Computed values

- monoclinic Rb5Ce2Cl12 (C2/m): r2SCAN+U plasma frequency ωp 0.05 eV, rms Fermi velocity ⟨v_F²⟩^(1/2) 0.06 ×10⁵ m/s, lowest Drude plasma frequency 0.01 eV, largest principal plasma frequency 0.09 eV, ρ0λ along the best axis 507 ×10⁻¹⁶ Ω m², current spin polarisation P 100 %
- monoclinic Fe2PS3 (Pm): r²SCAN plasma frequency ωp 1.25 eV, rms Fermi velocity ⟨v_F²⟩^(1/2) 3.01 ×10⁵ m/s, ρλ 99.8 ×10⁻¹⁶ Ω m², lowest Drude plasma frequency 0.74 eV, largest principal plasma frequency 1.71 eV, ρ0λ along the best axis 61.2 ×10⁻¹⁶ Ω m²
- Ti2Se3 (C2/c): r²SCAN plasma frequency ωp 1.48 eV, rms Fermi velocity ⟨v_F²⟩^(1/2) 2.22 ×10⁵ m/s, ρλ 54.1 ×10⁻¹⁶ Ω m², lowest Drude plasma frequency 1.18 eV, largest principal plasma frequency 1.77 eV, ρ0λ along the best axis 37.6 ×10⁻¹⁶ Ω m²
- monoclinic Hf4AgSi4 (C2/m): r²SCAN plasma frequency ωp 3.20 eV, rms Fermi velocity ⟨v_F²⟩^(1/2) 4.58 ×10⁵ m/s, ρλ 23.1 ×10⁻¹⁶ Ω m², lowest Drude plasma frequency 3.06 eV, largest principal plasma frequency 3.44 eV, ρ0λ along the best axis 20.1 ×10⁻¹⁶ Ω m²